Simulation summary

[DFT-r2SCAN] Sc3Cu4Ga2 [P-3m1]: unscreened plasma frequency = 3.51 eV, RMS Fermi velocity = 4.67 ×10⁵ m/s, product of resistivity and mean free path = 19.3 ×10⁻¹⁶ Ω m², ħω_p,min = 3.37 eV, maximum plasma frequency = 3.76 eV, ρλ product along the best axis = 18.2 ×10⁻¹⁶ Ω m²
[DFT-r2SCAN] Y4Ta2Ge3C3 [C2/c]: unscreened plasma frequency = 2.52 eV, RMS Fermi velocity = 3.67 ×10⁵ m/s, product of resistivity and mean free path = 29.7 ×10⁻¹⁶ Ω m², ħω_p,min = 1.33 eV, maximum plasma frequency = 3.15 eV, ρλ product along the best axis = 19.5 ×10⁻¹⁶ Ω m²
[DFT-r2SCAN] NiCu8Zn3 [Pm]: unscreened plasma frequency = 6.92 eV, RMS Fermi velocity = 8.47 ×10⁵ m/s, product of resistivity and mean free path = 9.12 ×10⁻¹⁶ Ω m², ħω_p,min = 6.45 eV, maximum plasma frequency = 7.36 eV, ρλ product along the best axis = 8.62 ×10⁻¹⁶ Ω m²
[DFT-r2SCAN] Hf4Co3Ir [R-3m]: unscreened plasma frequency = 3.46 eV, RMS Fermi velocity = 4.45 ×10⁵ m/s, product of resistivity and mean free path = 19.4 ×10⁻¹⁶ Ω m², ħω_p,min = 3.38 eV, maximum plasma frequency = 3.59 eV, ρλ product along the best axis = 18.0 ×10⁻¹⁶ Ω m²
[DFT-r2SCAN] Sr2ZnGe2 [C2/m]: unscreened plasma frequency = 1.18 eV, RMS Fermi velocity = 4.15 ×10⁵ m/s, product of resistivity and mean free path = 157 ×10⁻¹⁶ Ω m², ħω_p,min = 0.89 eV, maximum plasma frequency = 1.47 eV, ρλ product along the best axis = 106 ×10⁻¹⁶ Ω m²
[DFT-r2SCAN] Y4Ag2In5 [P2/m]: unscreened plasma frequency = 3.89 eV, RMS Fermi velocity = 4.66 ×10⁵ m/s, product of resistivity and mean free path = 16.2 ×10⁻¹⁶ Ω m², ħω_p,min = 3.13 eV, maximum plasma frequency = 4.69 eV, ρλ product along the best axis = 11.9 ×10⁻¹⁶ Ω m²
[DFT-r2SCAN] Pd2Pt9Au [P4/mmm]: unscreened plasma frequency = 6.23 eV, RMS Fermi velocity = 3.86 ×10⁵ m/s, product of resistivity and mean free path = 5.99 ×10⁻¹⁶ Ω m², ħω_p,min = 6.08 eV, maximum plasma frequency = 6.30 eV, ρλ product along the best axis = 5.78 ×10⁻¹⁶ Ω m²
[r²SCAN+rVV10] LaI2 [I4/mmm]: unscreened plasma frequency = 2.46 eV, RMS Fermi velocity = 4.75 ×10⁵ m/s, product of resistivity and mean free path = 39.2 ×10⁻¹⁶ Ω m², ħω_p,min = 0.65 eV, maximum plasma frequency = 2.98 eV, ρλ product along the best axis = 26.9 ×10⁻¹⁶ Ω m²
[DFT-r2SCAN] Nb2BSb [P63/mmc]: unscreened plasma frequency = 3.46 eV, RMS Fermi velocity = 4.93 ×10⁵ m/s, product of resistivity and mean free path = 21.0 ×10⁻¹⁶ Ω m², ħω_p,min = 2.73 eV, maximum plasma frequency = 4.60 eV, ρλ product along the best axis = 12.8 ×10⁻¹⁶ Ω m²
[DFT-r2SCAN] NbPtAl [P6_3/mmc]: unscreened plasma frequency = 5.40 eV, RMS Fermi velocity = 5.37 ×10⁵ m/s, product of resistivity and mean free path = 9.51 ×10⁻¹⁶ Ω m², ħω_p,min = 4.03 eV, maximum plasma frequency = 7.41 eV, ρλ product along the best axis = 5.52 ×10⁻¹⁶ Ω m²
[DFT-r2SCAN] Ca2AgGa7 [P-4m2]: unscreened plasma frequency = 4.77 eV, RMS Fermi velocity = 8.75 ×10⁵ m/s, product of resistivity and mean free path = 19.8 ×10⁻¹⁶ Ω m², ħω_p,min = 2.37 eV, maximum plasma frequency = 5.59 eV, ρλ product along the best axis = 14.7 ×10⁻¹⁶ Ω m²
[DFT-r2SCAN] SrIr6SiSb3 [P-6m2]: unscreened plasma frequency = 3.04 eV, RMS Fermi velocity = 4.49 ×10⁵ m/s, product of resistivity and mean free path = 24.4 ×10⁻¹⁶ Ω m², ħω_p,min = 2.93 eV, maximum plasma frequency = 3.10 eV, ρλ product along the best axis = 23.4 ×10⁻¹⁶ Ω m²